Calculated properties

[RPBE] MgO2 [Fm-3m]: near-Fermi-level density of states (DOS, window half-width ≈ 0.2 eV) = 1.177 states/eV per atom, average Fermi velocity = 3.647 10⁵ m/s, energy relative to the Pa-3 phase = 630.4 meV/atom
[HSE06 hybrid DFT] ordered Cd0.5Zn0.5S [P3m1], under biaxial strain of +1% in the (0001) plane: theoretical smallest direct gap = 2.543 eV
[PBE+D3(BJ)] BiTeCl [P63mc] (remark: doubtful): average high-frequency dielectric constant = 9.500, directionally averaged long-wavelength refractive index = 3.082
[r2SCAN meta-GGA] CrTaO4 [Pmn21], spin-paired calculation (remark: doubtful: it includes the strain energy of another functional's geometry): energy relative to the FM-initialized state = 1935 meV per Cr atom
[r2SCAN meta-GGA] CdMn2O4 [I41/a] (remark: not the ground state): ΔH_f = -1.9 eV per atom
[DFT (PBEsol)] TlLiI2 [P4/mmm]: lowest optical phonon frequency at Γ (imaginary shown as negative) = -123.6 cm⁻¹
[DFT (PBE)] rock-salt RbCl [Fm-3m]: static dielectric constant ε_0 = 6 [expt.: static permittivity 5 (NaCl type)]
[DFT (PBEsol)] Mn2SiO4 [Fd-3m] (remark: not the ground state; doubtful): ΔH_f = -1.8 eV per atom [expt.: Mn2SiO4 (orthorhombic, Pnma): formation enthalpy -2.5628 eV/atom (298 K)]
[PBE+D3] Mg3ZnO4 [Cmmm]: average volume per atom = 10 Å3/atom
[HSE03] GaB2Sb2P [Amm2]: theoretical bandgap = 0.0 eV
[rigid-ion Morse (force field)] ordered Ba0.5Ca0.5TiO3 [R3m] (remark: doubtful): average volume per atom = 12 Å3/atom
[DFT (PBEsol)] FePt3Ni2 [P2/m], -0.8% biaxial strain in the (001) plane: average volume per atom = 13 Å3/atom